Simulation summary

InNbO4 [P21212, #18] | mTASK | theoretical electronic band gap: 3.36 eV
LuAgTe2 [P-3m1, #164] | TASK | theoretical electronic band gap: 1.55 eV